{"compound": "gas-phase reaction Y(iPr-fmd)3 → Y(iPr-fmd)2 + iPr-fmd", "system": "iPr-fmd: N,N'-diisopropylformamidinato", "method": "a collision-limit estimate on ωB97M(2)//PBE0-D3(BJ)", "remark": "not checked against measurements; the functionals disagree widely", "log10 of the upper limit to the high-pressure-limit rate constant (s⁻¹) at 200 °C": -33.7, "log10 of the upper limit to the high-pressure-limit rate constant (s⁻¹) at 300 °C": -23.8, "log10 of the upper limit to the high-pressure-limit rate constant (s⁻¹) at 400 °C": -16.8}